crystal  space group  system  functional  remark  electron work function [eV]
Sc4ZrN4(1 0 1) slab  I4/m  11.4 Å thick film  hybrid DFT (HSE06)  -  2.92
Ti3Ru  Immm  (010) surface, 8.9 Å film  hybrid DFT (HSE06)  -  4.68
Y2PtAg  P4/mmm  (110) surface, 9.9 Å film  DFT (PBEsol)  -  3.24
Nb2CrRuN2(1 1 0) slab  P4mm  4.3 Å thick film  DFT (r2SCAN)  -  3.93
Zr6In2N(1 1 1) slab  Fm-3m  20.6 Å thick film  DFT (r2SCAN)  -  4.14
PdNi5(10-10) slab  P-62m  3.8 Å thick film  HSE12s  doubtful  4.19
BaGa2Ge2(1 0 0) slab  I4/mmm  4.5 Å thick film  hybrid DFT (HSE06)  -  3.57
LaYBi(1 0 0) slab  P4/nmm  11.5 Å thick film  hybrid DFT (HSE06)  -  3.16
Fe4Pd5(1 1 0) slab  I4/mmm  11.3 Å thick film  GAM  -  4.30
CeCoGe3  I4mm  (100) surface, 6.4 Å film  DFT (r2SCAN)  doubtful: the cell isn't fully relaxed  4.01
AuAgCuIn(11-20) slab  P3m1  7.5 Å thick film  DFT (r2SCAN)  -  4.35
Ba5Mg(1 1 0) slab  P4/mmm  12.3 Å thick film  DFT (PBEsol)  -  2.46
Fe8N(1 0 1) slab  I4/mmm  4.1 Å thick film  r2SCAN+SOC  -  4.71
SrFe2NAs(1 0 0) slab  Cmcm  3.9 Å thick film  DFT (PBEsol)  -  3.32
MgRh2Si(1 1 0) slab  Fm-3m  10.5 Å thick film  DFT (LDA)  -  4.63
Zr6CN2(10-10) slab  P-31m  9.8 Å thick film  SOGGA  -  3.05
ZrRh8Sb2(0 0 1) slab  Immm  6.1 Å thick film  r2SCAN+SOC  -  4.76
Ir2CoZn(1 0 0) slab  I-4m2  9.2 Å thick film  hybrid DFT (HSE06)  -  4.92
LaY4Au5(1 1 0) slab  P4/mmm  5.0 Å thick film  hybrid DFT (HSE06)  -  3.14
MgTi5N6(0 1 0) slab  C2/m  13.4 Å thick film  DFT (LDA)  -  3.73
SmRu2Ge2(1 0 0) slab  I4/mmm  4.2 Å thick film  DFT (PBEsol)  doubtful  4.27
BaZn2Sb2(1 0 0) slab  P4/nmm  7.6 Å thick film  r2SCAN+SOC  -  3.69
AuIn3  Pmmn  (001) surface, 18.1 Å film  DFT (PBEsol)  doubtful  4.00
TiNbMo2N4(11-20) slab  P-6m2  4.3 Å thick film  vdW-DF-cx  -  3.54